DFT results

ferroelectric LiNbO₃ (space group R3c, no. 161), molybdenum at an interstitial site (Moᵢ) | r2SCAN (remark: the spin is unsure; a lower state may be missing; the guest may have taken a host atom's site) | m_loc(Mo), q = +2, PAW-sphere projection: 1.62 Bohr magnetons